DFT results

HISS + transition-state theory with a kT/h prefactor predicts that a near-interface Ge dangling bond with three Ge back-bonds at GeO2/Ge(111) (0.9 Å into the Ge from interface 2, total charge 0, reaction: Ge• + H2 → Ge-H + H) (remark: one path at one site in one model; the released atom ends up bonded, not free; not checked against measurements) has a log10(k_forward [s⁻¹]), ZPE included, at 125 °C of -2.8, a log10(k_forward [s⁻¹]), ZPE included, at 400 °C of 3.8, a log10 k_r (s⁻¹, ZPE-corrected, T = 125 °C) of 5.6 and a log10 k_r (s⁻¹, ZPE-corrected, T = 400 °C) of 8.8. r²SCAN+rVV10 + transition-state theory with a kT/h prefactor predicts that a Si dangling bond (backed by three Si, a centre of the Pb family) near the interface of SiO2 on Si0.75Ge0.25(110) strained to Si (0.9 Å into the Si0.75Ge0.25 from interface 1, total charge 0, reaction: Si-H + H′2 → Si-H′ + HH′) (remark: one path at one site in one model; the same calculation in HSE06 missed its lab check) has a log10(k_forward [s⁻¹]), ZPE included, at 125 °C of -20.0, a log10(k_forward [s⁻¹]), ZPE included, at 400 °C of -6.3, a log10 k_r (s⁻¹, ZPE-corrected, T = 125 °C) of -19.6 and a log10 k_r (s⁻¹, ZPE-corrected, T = 400 °C) of -6.1.